Simulation summary

Calculations on an O atom (bonded to 1 In, 1 Ga and 2 Zn; 3.04 Å from the defect) at interstitial H (charge -1; as a hydroxyl; nearest metals Ga at 2.3 Å, Ga at 2.5 Å, Zn at 2.8 Å, In at 2.9 Å and In at 3.0 Å) in InGaZnO4 in the amorphous state with LAK on r²SCAN geometries (remark: such values missed their lab check; a learned potential made the glass; it may ionize in a larger cell; metals trap two of the electrons, and in HSE06 such forms are almost never as stable as charge +1; includes a lasting rearrangement of the glass) yield a quadrupole coupling C_Q of ¹⁷O of 3.78 MHz.
Calculations on the reaction O-H* + Hf(MeCp)2Me2 → O-Hf(MeCp)2Me* + CH4 (Hf(MeCp)2Me2 = dimethylbis(methylcyclopentadienyl)hafnium) at a full inhibitor layer of acetic acid (bound by AcOH + OH* → C2H3O2* + H2O; 3.4 per nm²) on a-SiO2 (4.1 OH/nm²) (at a gas pressure of 10 Pa, in a 1.45 nm² simulation cell) with transition-state theory on r²SCAN+rVV10 (remark: not checked against measurements; a spectator ligand has slipped on or left its metal; one patch of a glass that a learned potential made; the slab has a lower form; with estimated vibrations) yield a log10 of the net rate per site in s⁻¹, ignoring competing reactions (150 °C) of -11.2, a log10 of the net rate per site in s⁻¹, ignoring competing reactions (250 °C) of -9.5 and a log10 of the net rate per site in s⁻¹, ignoring competing reactions (350 °C) of -8.3.